Computed values

| Formula | Space group | Functional | Permittivity at 633 nm (ε1) | Permittivity at 633 nm (ε2) |
|---|---|---|---|---|
| Sr2Ni5Si4 | C2/m | DFT-r2SCAN | -2.3 | 13 |